Simulation summary

When a Ga atom (bonded to 4 O; to 5 O without the defect; 3.47 Å from the defect) at two interstitial H from a split H2 (charge 0; as one H on metal and a hydroxyl; the metals nearest to either H are Ga at 1.6 Å, Ga at 2.4 Å, Ga at 2.5 Å, Zn at 2.8 Å and Ga at 3.0 Å) in amorphous Ga-Zn-O with Ga:Zn = 5:1 is calculated with LAK on r2SCAN geometries (remark: such values missed their lab check; a learned potential made the glass), the quadrupole coupling C_Q of ⁷¹Ga is 16.5 MHz.